Computed values

KLiMg2Si4O10F2 (space group C2/m) was studied in r2SCAN+rVV10, where its density equals 2.91 g/cm³ and its cohesive energy equals 5.94 eV/atom. As measured, it has a density of 2.82 g/cm³ (taeniolite).